[r2SCAN with spin–orbit coupling] CdGa₄P₄S [R3m, no. 160]: valence spin splitting = 0.00 meV, conduction spin splitting = 0.00 meV
[r2SCAN with spin–orbit coupling] CsRbGeO₂S [C2/m, no. 12]: valence spin splitting = 0.00 meV, valence spin splitting coefficient α = 0.00 eV Å, conduction spin splitting = 0.00 meV, conduction spin splitting coefficient α = 0.00 eV Å